With TASK, we obtain for an O vacancy near the interface of SiO2 on Si(110) (2.6 Å into the amorphous SiO2 from interface 2, at a site bonded to 2 Si) (remark: one site in one model; one charge is only metastable; the carrier is trapped on other atoms nearby; its rebonding leaves an atom further out short of a bond; the same calculation in HSE06 missed its lab check) a transition level above valence band of Si (+2/+1) of -0.06 eV and a transition level above valence band of Si (+1/0) of -1.43 eV.
Calculations on a silicon vacancy close to the Si(001)/Si4O5N2 interface (1.0 Å into Si from interface 1, site bonded to 1 O and 3 Si) with HISS (remark: one site in one model; one charge is only metastable; a nearby site is lower; a lower state of another sort isn't counted; not converged with the cell's size; the same calculation in HSE06 missed its lab check) yield a transition level above valence band of Si (-1/-2) of 1.92 eV.